G0W0 from PBE run on rocksalt AgBr [Fm-3m], geometry: r2SCAN finished: calculated band gap E_g = 2.26 eV; vs expt.: band gap = 2.6 eV
r2SCAN + SOC run on Bi2MgSe4 [R-3m], holes (remark: The undoped crystal's own electrons and holes change the coefficient by 10 μV/K or more up to 10¹⁸ per cm³ at 600 K and up to 10¹⁹ at 900 K, and the second set's often at heavier doping and lower temperature too. Those values, of which some even have their sign reversed, hang on the gap, and on giving electrons and holes the same relaxation time. r2SCAN usually makes a gap too narrow. HSE06 gives these bands a gap of 0.51 eV) finished: absolute Seebeck coefficient S(T = 600 K) at doping level N = 1e+21 cm⁻³ = 89 uV/K
HSE06 + SOC run on Sr2Al6O11 [Pnnm], holes (remark: The holes are so heavy that they may hop rather than move in bands, which the calculation assumes) finished: absolute Seebeck coefficient S(T = 300 K) at doping level N = 1e+18 cm⁻³ = 697 uV/K, absolute Seebeck coefficient S(T = 300 K) at doping level N = 1e+19 cm⁻³ = 498 uV/K, absolute Seebeck coefficient S(T = 300 K) at doping level N = 1e+20 cm⁻³ = 298 uV/K, absolute Seebeck coefficient S(T = 300 K) at doping level N = 1e+21 cm⁻³ = 76 uV/K
r2SCAN run on Co2AuSn4 [R-3m] finished: principal EFG component V_zz at the Au site = -31.3 ×10²¹ V/m², EFG asymmetry parameter η at the Au site = 0.00
r2SCAN shifted to the HSE06 gap run on Na3LiTcO5 [P-1] finished: α_dir(589 nm) = 16 per μm
r2SCAN+rVV10 with HSE06 band edges run on HgF2(100) (Fm-3m) on a PtAs2(100) (Pa-3) substrate finished: valence band offset E_v(film) − E_v(substrate) = -1.74 eV, conduction band offset E_c(film) − E_c(substrate) = 0.10 eV
r2SCAN + SOC run on SrSb2 [P2_1/m], holes (remark: The undoped crystal's own electrons and holes change the coefficient by 10 μV/K or more up to 10¹⁹ per cm³ at 300 K, up to 10²⁰ at 600 K and up to 10²⁰ at 900 K, and the second set's often at heavier doping and lower temperature too. Those values, of which some even have their sign reversed, hang on the gap, and on giving electrons and holes the same relaxation time. r2SCAN usually makes a gap too narrow) finished: absolute Seebeck coefficient S(T = 300 K) at doping level N = 1e+18 cm⁻³ = 16 uV/K
r2SCAN run on Sr3RhAu2 [Pnma] finished: EFG asymmetry parameter η at the Rh site = 0.13
PBE0 run on quartz (SiO2) [P3_221], C at the O position next to Al at the Si position (CO–AlSi) (remark: Al_Si–C_O(+3) may not be converged) finished: E(+3/+1) - E_VBM = 2.45 eV
HSE06 + SOC run on BaLa2In2S7 [Pbam], mobile electrons finished: peak relaxation-time-normalized power factor at 300 K = 2.7 ×10¹⁰ W/(m K² s)
r2SCAN run on Ti5IrZn2 [I4/mmm], 193Ir Mössbauer effect finished: iridium quadrupole splitting Δ = 2.52 mm/s, principal EFG component V_zz at the Ir site = 16.3 ×10²¹ V/m², EFG asymmetry parameter η at the Ir site = 0.01
r2SCAN+rVV10 run on PbOsF7 [P-1] finished: principal EFG component V_zz at the Os site = 3.59 ×10²¹ V/m², EFG asymmetry parameter η at the Os site = 0.11, modulus of the osmium nuclear quadrupole coupling e²Qq/h = 74.8 MHz, frequency of the uppermost Os NQR line = 37.5 MHz
r2SCAN + SOC run on Ca3Ga5 [Cmcm], holes (remark: The undoped crystal's own electrons and holes change the coefficient by 10 μV/K or more up to 10²¹ per cm³ at 300 K, up to 10²¹ at 600 K and up to 10²¹ at 900 K, and the second set's often at heavier doping and lower temperature too. Those values hang on the overlap, and on giving electrons and holes the same relaxation time. r2SCAN can close a real gap. HSE06 gives these bands no gap) finished: peak relaxation-time-normalized power factor at 300 K = 0.39 ×10¹⁰ W/(m K² s), peak relaxation-time-normalized power factor at 600 K = 2.2 ×10¹⁰ W/(m K² s)
r2SCAN+rVV10 run on TmPaS4 [P2/m] (remark: 4f levels left out) finished: ΔE_f with SOC = -2.005 eV atom⁻¹
r2SCAN run on Mg4RhIrSi2 [P-6m2], 193Ir Mössbauer spectrum finished: iridium quadrupole splitting Δ = -0.35 mm/s, principal EFG component V_zz at the Ir site = -2.27 ×10²¹ V/m², EFG asymmetry parameter η at the Ir site = 0.00
r2SCAN + SOC run on C6H2KN3O7 [P2_1/m] finished: S (undoped, 900 K) = 466 uV/K
r2SCAN with HSE06 band edges run on ordered Sn0.25Ge0.75O2 [Immm], Al at the Sn position (AlSn), at the allowed chemical potentials that minimize its formation energy (remark: further charges may be stable) finished: formation energy with the Fermi level at midgap = 0.41 eV
r2SCAN run on MoN on Ge(001) finished: interface energy E_int = 0.62 J/m^2
r2SCAN run on TaPt6In [P4/mmm] finished: lowest plasmon energy ħω_pl = 23.86 eV, width of the photon-energy range with hyperbolic dispersion = 0.00 eV
r2SCAN run on V2Ni6Ir [C2/m], 193Ir Mössbauer spectrum finished: iridium quadrupole splitting Δ = -3.31 mm/s, principal EFG component V_zz at the Ir site = -21.3 ×10²¹ V/m², EFG asymmetry parameter η at the Ir site = 0.22
HSE06 run on CuMn2O6 [P-31m] finished: calculated band gap E_g = 0.44 eV
r2SCAN run on Na2AgIrF8 [P2/m] finished: Ir spin moment magnitude (with SOC) = 0.18 Bohr magnetons
r2SCAN run on CuAu2Zn3 [Cmmm] finished: principal EFG component V_zz at the Au site = 7.74 ×10²¹ V/m², EFG asymmetry parameter η at the Au site = 0.04
r2SCAN+rVV10 run on TbBiBr6 [C2] (remark: 4f levels left out) finished: calculated band gap including spin-orbit coupling = 2.77 eV, calculated minimum direct band gap with spin-orbit coupling = 2.84 eV